DFT results

When the (001) WGeSi surface (space group Cmcm, orthorhombic) (4.6 Å film) is calculated with PBE, the surface energy per unit area is 1.79 J/m2.
We ran LDA on CsNaPdI₂Br₄ (space group I-4m2, tetragonal) and found that its maximum zone-centre vibrational frequency of the computational cell is 267.8 1/cm.
When La substituting for Ba in Ba2H3NO6 (space group P-62m) (1 in 4) is calculated with MS2, the M_tot per cell is 1 μ_B and the maximum site-projected spin moment is 0.267 μ_B.
We ran r2SCAN+SOC on a substitutional tin impurity at the arsenic site in ordered ThAs₀.₂₅P₀.₇₅ (space group Im-3m, cubic) (1 in 4) (remark: doubtful: it includes the strain energy of another functional's geometry) and found that its ΔE_sub is 2.48 eV.
We ran r2SCAN on NaTlGa2Te4 (space group I422) and found that its V/N is 30.2 Å3/atom.
In experiments on SiO2 (phase not stated), the mean surface energy is 0.287 J/m². We ran PET-OMat-S (machine-learned potential) on the (100) SiO₂ surface (space group I4₁/amd, tetragonal) (3.5 Å film) and found that its surface energy per unit area is 0.78 J/m2.
When a neutral lithium interstitial defect in wurtzite GaAs (space group P6₃mc, hexagonal) (36-atom cell) is calculated with LDA, the maximum host-atom displacement is 0.105 angstrom.
When Fe8SnGeSi6 (space group R3) is calculated with PET-OMat-S (machine-learned potential), the Voigt–Reuss–Hill shear modulus is 105.7 GPa, the E_Hill is 264.9 GPa, the C11 is 320.8 GPa, the C12 is 109.6 GPa, the C13 is 104.7 GPa and the C33 is 330.4 GPa.